First-principles data

Measurements on NiSi (Pnma) find a work function of 4.82 eV. At the DFT-PBEsol level, the (001) surface of B20 NiSi (P213) (9.0 Å film) shows a vacuum work function of 4.68 eV.